First-principles data

A surface Ga atom (bonded to 2 O and 2 F, and to 2 Cl of the adsorbate; 0.9 Å below the adsorbate-free surface's top heavy atom) beside reacted HfCl4 (split into Cl3Hf (on F and Ga) and Cl (on Ga)) on fluorinated β-Ga₂O₃(010) (terminal F 2.9 nm⁻², bridging F 8.7 nm⁻²) (surface coverage 0.73 nm⁻²) was studied in PBEsol ΔSCF on r2SCAN+rVV10 geometries (remark: its lab check passed, but had no case like this; the surface is metastable, as it has a lower form; other products may be lower), where its Ga 2p3/2 core-level shift with respect to the substrate line equals 0.70 eV.
Within r2SCAN ΔSCF on r2SCAN+rVV10 geometries, a surface Ga atom (bonded to 3 As, and to N of the adsorbate; 0.5 Å below the adsorbate-free surface's top heavy atom) beside intact adsorbed pyridine on bare In₀.₅Ga₀.₅As(110) surface (surface coverage 0.69 nm⁻²) (remark: its lab check passed, but had no case like this; the alloy is an ordered stand-in) is found to have a Ga 2p3/2 core-level shift with respect to the substrate line of 0.04 eV, a ΔBE_initial(Ga 2p3/2) vs. substrate peak of -0.22 eV and a final-state (screening) contribution to the Ga 2p3/2 binding energy shift from the substrate line of 0.26 eV.
A surface Ga atom (bonded to 3 N, and to Cl of the adsorbate; level with the adsorbate-free surface's top heavy atom) beside reacted AlCl3 (split into AlCl2 (on Ga and N) and Cl (on Ga)) on bare GaN(10-10) surface (surface coverage 1.01 nm⁻²) was studied in r2SCAN ΔSCF on r2SCAN+rVV10 geometries (remark: its lab check passed, but had no case like this; other products may be lower), where its Ga 2p3/2 core-level shift with respect to the substrate line equals 0.58 eV, its ΔBE_initial(Ga 2p3/2) vs. substrate peak equals 0.39 eV and its final-state (screening) contribution to the Ga 2p3/2 binding energy shift from the substrate line equals 0.19 eV.
A Ga atom (in CH3Ga; bonded to C, and to 3 Pd of the surface) of reacted GaMe3 (split into CH3Ga (on Pd) and 2 × CH3 (on Pd)) on clean (111) surface of palladium (surface coverage 0.95 nm⁻²) was studied in RPBE ΔSCF on r2SCAN+rVV10 geometries (remark: not checked against measurements; other products may be lower), where its work-function-corrected Ga 2p3/2 core-level shift relative to Ga bonded to 3 C in gaseous GaMe3 (adsorbate-free surface Φ added) equals -1.70 eV.